Computed values

We ran optB88-vdW on the (110) surface of TaW4Ir5 (P4/mmm) (7.8 Å film) (remark: doubtful: it includes the strain energy of another functional's geometry) and found that its surface energy σ is 3.7 J/m^2. When the (100) surface of RhSnTe (P2_1/c) (11.8 Å thick film) is calculated with PET-OMAD-S+D3(BJ) (machine-learned potential), the surface energy σ is 1.2 J/m^2. When the (101) surface of Zr4Ru (I4/m) (12.1 Å thick film) is calculated with rev-vdW-DF2 (remark: doubtful: it includes the strain energy of another functional's geometry), the surface energy σ is 2.1 J/m^2. We ran MACE-MPA-0+D3(BJ) (machine-learned potential) on the (001) surface of silver(I) tellurite (Ag2TeO3) (P2_1/c) (10.8 Å thick film) and found that its surface energy σ is 0.6 J/m^2. We ran vdW-DF-C09 on the (001) surface of CoCu2Al8 (C2/m) (5.0 Å thick film) (remark: doubtful: it includes the strain energy of another functional's geometry) and found that its surface energy σ is 1.4 J/m^2. When the (11-20) surface of NiTeS2 (R-3m) (5.1 Å thick film) is calculated with DFT-r2SCAN, the surface energy σ is 0.4 J/m^2. When the (001) surface of Ir2NiO6 (P4_2/mnm) (4.6 Å thick film) is calculated with SevenNet-l3i5 (machine-learned potential), the surface energy σ is 1.7 J/m^2. When the (0001) surface of Ba3CrN3 (P6_3/m) (10.8 Å thick film) is calculated with DFT-PBEsol, the surface energy σ is 0.6 J/m^2. When the (010) surface of Ag2CuAl2 (Imm2) (7.5 Å thick film) is calculated with DFT-r2SCAN, the surface energy σ is 1.3 J/m^2. We ran PET-OMAD-S (machine-learned potential) on the (010) surface of TiV3 (Cmcm) (8.6 Å thick film) and found that its surface energy σ is 2.2 J/m^2. When the (100) surface of SrAu2Sn2 (P4/nmm) (4.6 Å film) is calculated with rMS-RPBEl (remark: doubtful: it includes the strain energy of another functional's geometry), the surface energy σ is 0.6 J/m^2. We ran WC on the (100) surface of ZrTiGeSi3 (C2) (8.7 Å thick film) (remark: doubtful: it includes the strain energy of another functional's geometry) and found that its surface energy σ is 1.7 J/m^2. We ran r2SCAN+D3(BJ)-ATM on the (100) surface of Pt7AlGe2 (I4/mmm) (7.9 Å thick film) and found that its surface energy σ is 1.8 J/m^2. We ran DFT-r2SCAN on the (101) surface of HgGa2Po4 (I-42m) (5.5 Å thick film) and found that its surface energy σ is 0.3 J/m^2. When the (100) surface of CaIrB (C2/m) (10.4 Å thick film) is calculated with r2SCAN+SOC (remark: doubtful: it includes the strain energy of another functional's geometry), the surface energy σ is 1.9 J/m^2. When the (101) surface of Ni2TlSe2 (I4/mmm) (7.3 Å film) is calculated with PET-OMAD-S (machine-learned potential), the surface energy σ is 0.4 J/m^2. We ran DFT-HSE06 on the (11-20) surface of HfZrBiSb (P-3m1) (6.2 Å thick film) (remark: doubtful: it includes the strain energy of another functional's geometry) and found that its surface energy σ is 1.2 J/m^2. When the (100) surface of LaYSbO2 (I4mm) (5.9 Å thick film) is calculated with MACE-MPA-0 (machine-learned potential), the surface energy σ is 0.7 J/m^2. When the (110) surface of La2RhPdGe4 (Amm2) (6.2 Å thick film) is calculated with DFT-PBEsol, the surface energy σ is 1.2 J/m^2. We ran GAM on the (100) surface of GaAl4P2As3 (I-4m2) (7.9 Å thick film) (remark: doubtful: it includes the strain energy of another functional's geometry) and found that its surface energy σ is 0.7 J/m^2. When the (110) surface of TiPt (P4/mmm) (5.9 Å thick film) is calculated with DFT-r2SCAN, the surface energy σ is 2.3 J/m^2. When the (100) surface of Pd7GaAs2 (I4/mmm) (5.9 Å film) is calculated with MACE-MPA-0 (machine-learned potential), the surface energy σ is 1.1 J/m^2. We ran DFT-HSE06 on the (010) surface of Sr3Au2Ga4 (C2/m) (6.7 Å thick film) (remark: doubtful: it includes the strain energy of another functional's geometry) and found that its surface energy σ is 0.8 J/m^2. We ran HSEsol on the (110) surface of CoPt2Ni (Pmm2) (8.6 Å thick film) (remark: doubtful: it includes the strain energy of another functional's geometry) and found that its surface energy σ is 1.7 J/m^2. When the (100) surface of Mg4Rh3Cu (I4/mmm) (6.6 Å thick film) is calculated with DFT-r2SCAN, the surface energy σ is 1.6 J/m^2. When the (001) surface of Co4GaSe8 (F-43m) (10.0 Å thick film) is calculated with PET-OMat-S (machine-learned potential), the surface energy σ is 0.3 J/m^2. When the (010) surface of K2PbSn2Se4 (C2/m) (4.2 Å thick film) is calculated with DFT-PBEsol, the surface energy σ is 0.3 J/m^2. When the (100) surface of Sr2ZrTiO6 (I4/m) (5.6 Å thick film) is calculated with DFT-PBEsol, the surface energy σ is 1.0 J/m^2. When the (110) surface of Ca4Mg5Sc (P4/mmm) (5.4 Å thick film) is calculated with MACE-MPA-0 (machine-learned potential), the surface energy σ is 0.5 J/m^2. When the (010) surface of Mg5CdS6 (C2/m) (11.1 Å film) is calculated with SevenNet-l3i5 (machine-learned potential), the surface energy σ is 0.8 J/m^2. When the (101) surface of Ca4La2As3O2 (I4/mmm) (4.4 Å film) is calculated with DFT-HSE06 (remark: doubtful: it includes the strain energy of another functional's geometry), the surface energy σ is 0.7 J/m^2. When the (11-20) surface of YGa3Al2 (P-3m1) (9.0 Å thick film) is calculated with DFT-PBEsol, the surface energy σ is 1.1 J/m^2.